Calculated properties

compound; system; method; remark; result
bare Cu(111) substrate; ordered monolayer of the thiol C11H24OS (R-SH → RS* + ½ H2, R = 11-hydroxyundecyl), 5.21 molecules/nm², 2 per cell; rev-vdW-DF2; "this kind of calculation missed its lab check; without the metal adatoms that real thiolates bind; such changes were mostly too negative"; change in work function on coating -0.18 eV
bare Ru(0001) substrate; ordered monolayer of the thiol C11H24S (R-SH → RS* + ½ H2, R = undecyl), 4.54 molecules/nm², 2 per cell; optB88-vdW on rev-vdW-DF2 geometries; "this kind of calculation missed its lab check; such changes were mostly too negative; noisy by about 0.05 eV"; change in work function on coating -2.27 eV
bare Mo(110) substrate; ordered monolayer of the phosphonic acid C8H19O3P (R-PO(OH)2 → RPO3* + H2, R = octyl), 4.77 molecules/nm², 1 per cell; BEEF-vdW on rev-vdW-DF2 geometries; "this kind of calculation missed its lab check; such changes were mostly too negative"; change in work function on coating -1.10 eV
bare Pt(111); ordered monolayer of the thiol C12H26S (R-SH → RS* + ½ H2, R = dodecyl), 3.75 molecules per nm², 1 per cell; BEEF-vdW on rev-vdW-DF2 geometries; "this kind of calculation missed its lab check; such changes were mostly too negative"; change in work function on coating -1.95 eV
bare m-HfO2(001) surface; ordered monolayer of the alcohol C18H38O (R-OH → RO* + H*, R = octadecyl, H* on a surface anion), 2.53 molecules/nm², 2 per cell; optB88-vdW on rev-vdW-DF2 geometries; "this kind of calculation missed its lab check; such changes were mostly too negative"; change in work function on coating (the step in the vacuum level, with no band bending) -1.14 eV
bare α-Al2O3(0001); ordered monolayer of the thiol C12H10S (R-SH → RS* + H*, R = biphenyl-4-yl, H* on a surface anion), 5.11 molecules per nm², 2 per cell; r2SCAN+rVV10 on rev-vdW-DF2 geometries; "this kind of calculation missed its lab check; such changes were mostly too negative"; change in work function on coating (the step in the vacuum level, with no band bending) 0.66 eV
bare TiN(100); ordered monolayer of the alkyne C6H10 (R-C≡CH → RCC* + ½ H2, R = butyl), 3.74 molecules per nm², 1 per cell; r2SCAN+rVV10 on rev-vdW-DF2 geometries; "this kind of calculation missed its lab check; such changes were mostly too negative"; change in work function on coating 0.58 eV
bare Rh(111) substrate; ordered monolayer of the thiol C8H18S (R-SH → RS* + ½ H2, R = octyl), 4.02 molecules/nm², 1 per cell; r2SCAN+rVV10 on rev-vdW-DF2 geometries; "this kind of calculation missed its lab check; such changes were mostly too negative"; change in work function on coating -1.57 eV